{"compound": "VGe₃", "space_group": "Pm3̄n", "method": "DFT-PBE", "density of states within about 0.4 eV of the Fermi energy [states/eV per atom]": 0.635, "spin polarization P close to the Fermi level [%]": -10.18, "maximum atom-resolved spin moment [μB]": 1.456}
{"compound": "IrPd₂NiGe₂", "space_group": "P4/nmm", "method": "LDA (VWN)", "density of states within about 0.4 eV of the Fermi energy [states/eV per atom]": 0.425}
{"compound": "CdSnGe2Te2", "space_group": "R3m", "system": "neutral Ge vacancy (next to 1 Cd and 3 Ge), 24-atom cell", "method": "PBE+D3(BJ)", "density of states within about 0.4 eV of the Fermi energy [states/eV per atom]": 0.374}
{"compound": "Ga₂AlBi₃", "space_group": "P3m1", "method": "DFT-PBEsol", "remark": "doubtful", "density of states within about 0.4 eV of the Fermi energy [states/eV per atom]": 0.091}
{"compound": "NaBi₃", "space_group": "P6₃/mmc", "system": "neutral vacancy on the sodium sublattice (V(Na)), 24-site supercell", "method": "rev-vdW-DF2", "density of states within about 0.4 eV of the Fermi energy [states/eV per atom]": 0.398}
{"compound": "Pt3Ni5Si8", "space_group": "Pm", "method": "DFT-r2SCAN", "density of states within about 0.4 eV of the Fermi energy [states/eV per atom]": 0.287}
{"compound": "CoNiSi₄", "space_group": "R3̄m", "system": "substitutional gold impurity at the nickel site (Au(Ni)), 1 of 4 replaced", "method": "DFT-PBE", "density of states within about 0.4 eV of the Fermi energy [states/eV per atom]": 0.188}
{"compound": "Si₃C", "space_group": "P3m1", "method": "DFT-PBE", "density of states within about 0.4 eV of the Fermi energy [states/eV per atom]": 0.182}
{"compound": "VZn3", "space_group": "Pm-3m", "system": "Ga substituting for Zn, 1 in 24", "method": "DFT (LDA)", "density of states within about 0.4 eV of the Fermi energy [states/eV per atom]": 0.444}
{"compound": "As", "space_group": "Cmce", "method": "rSCAN", "density of states within about 0.4 eV of the Fermi energy [states/eV per atom]": 0.084}
{"compound": "Si₄Ge₃C", "space_group": "P4̄3m", "system": "substitutional aluminum impurity at the silicon site (Al(Si)), x_Al = 25%", "method": "AM05", "density of states within about 0.4 eV of the Fermi energy [states/eV per atom]": 0.273}
{"compound": "Rh", "method": "DFT-PBE", "density of states within about 0.4 eV of the Fermi energy [states/eV per atom]": 1.341}
{"compound": "YCo3Ni2", "space_group": "Cmmm", "method": "DFT-PBE", "density of states within about 0.4 eV of the Fermi energy [states/eV per atom]": 1.319, "spin polarization P close to the Fermi level [%]": -61.85, "maximum atom-resolved spin moment [μB]": 1.456}
{"compound": "cubic Laves phase TiCo₂", "system": "neutral vacancy on the titanium sublattice (V(Ti)), 24-site supercell", "method": "DFT-PBE", "density of states within about 0.4 eV of the Fermi energy [states/eV per atom]": 1.395}
{"compound": "NbMoSe₃Te", "space_group": "P3m1", "system": "substitutional scandium impurity at the niobium site (Sc(Nb)), 1 of 4 replaced", "method": "r2SCAN+rVV10", "remark": "doubtful: the average over energy may be far from the value at the Fermi level itself, and can even change the other way", "density of states within about 0.4 eV of the Fermi energy [states/eV per atom]": 0.304}
{"compound": "TiSSe", "system": "sheet", "method": "DFT-PBE", "density of states within about 0.4 eV of the Fermi energy [states/eV per atom]": 0.237}
{"compound": "VSi3C4", "space_group": "P3m1", "method": "BLYP", "density of states within about 0.4 eV of the Fermi energy [states/eV per atom]": 0.266, "spin polarization P close to the Fermi level [%]": 13.62, "maximum atom-resolved spin moment [μB]": 0.525}
{"compound": "Zr₃VC₄", "space_group": "Pm3̄m", "system": "substitutional tantalum impurity at the vanadium site (Ta(V)), 1 of 4 replaced", "method": "DFT-r2SCAN", "density of states within about 0.4 eV of the Fermi energy [states/eV per atom]": 0.328}
{"compound": "TiW₂CN₂", "space_group": "P6̄m2", "method": "rev-vdW-DF2", "density of states within about 0.4 eV of the Fermi energy [states/eV per atom]": 0.242}
{"compound": "Nb₂CN", "space_group": "R3̄m", "system": "substitutional antimony impurity at the niobium site (Sb(Nb)), 1 of 14 replaced", "method": "DFT-r2SCAN", "density of states within about 0.4 eV of the Fermi energy [states/eV per atom]": 0.312}
{"compound": "Sc₂PtCdZn₂", "space_group": "Amm2", "method": "DFT-PBE", "density of states within about 0.4 eV of the Fermi energy [states/eV per atom]": 0.749}
{"compound": "Sc₃RuIr₂P₃", "space_group": "Amm2", "method": "DFT-PBE", "density of states within about 0.4 eV of the Fermi energy [states/eV per atom]": 0.468}
{"compound": "Hf₂IrPtSi₂", "space_group": "Pmc2₁", "system": "substitutional gold impurity at the platinum site (Au(Pt)), 1 of 4 replaced", "method": "DFT (LDA)", "density of states within about 0.4 eV of the Fermi energy [states/eV per atom]": 0.428}
{"compound": "NbWS4", "space_group": "P-6m2", "system": "neutral O interstitial, 24-atom cell", "method": "PBE+D3(BJ)", "density of states within about 0.4 eV of the Fermi energy [states/eV per atom]": 0.295}
{"compound": "VFe", "space_group": "R-3m", "method": "DFT-PBE", "density of states within about 0.4 eV of the Fermi energy [states/eV per atom]": 1.240, "spin polarization P close to the Fermi level [%]": 50.73, "maximum atom-resolved spin moment [μB]": 0.963, "experiment": "VFe (Pm-3m): ordered moment = 0.91 μB (for Fe, ordered alloy, average Fe moment)"}
{"compound": "NbSe₂", "space_group": "P6₃/mmc", "system": "neutral hydrogen interstitial (Hᵢ), 24-site supercell", "method": "optB88-vdW", "remark": "doubtful", "density of states within about 0.4 eV of the Fermi energy [states/eV per atom]": 0.580}
{"compound": "TiHf2NbO8", "space_group": "Pmmm", "system": "neutral Ti-on-Hf antisite (site 1 of 2), 36-atom cell", "method": "DFT (LDA)", "density of states within about 0.4 eV of the Fermi energy [states/eV per atom]": 0.263}
{"compound": "MoVS2Se2", "space_group": "P3m1", "system": "Bi substituting for Mo, 1 in 4", "method": "PBE+D3(BJ)", "density of states within about 0.4 eV of the Fermi energy [states/eV per atom]": 0.535, "spin polarization P close to the Fermi level [%]": -14.87, "M_tot per cell [μB]": 2.522, "maximum atom-resolved spin moment [μB]": 0.652}
{"compound": "orthorhombic PtSi", "space_group": "Pnma", "method": "DFT-PBEsol", "density of states within about 0.4 eV of the Fermi energy [states/eV per atom]": 0.259}
{"compound": "Cd₆SnSb", "space_group": "P4/mmm", "method": "PBE+SOC", "density of states within about 0.4 eV of the Fermi energy [states/eV per atom]": 0.415}
{"compound": "ordered HfS₀.₅SeTe₀.₅", "space_group": "P3m1", "system": "substitutional arsenic impurity at the tellurium site (As(Te)), 1 of 4 replaced", "method": "r2SCAN+D3(BJ)", "remark": "doubtful: the average over energy may be far from the value at the Fermi level itself, and can even change the other way", "density of states within about 0.4 eV of the Fermi energy [states/eV per atom]": 0.130}
{"compound": "Cu2S", "space_group": "I41/amd", "system": "As substituting for S, 1 in 8", "method": "DFT-PBEsol", "remark": "doubtful", "density of states within about 0.4 eV of the Fermi energy [states/eV per atom]": 0.185}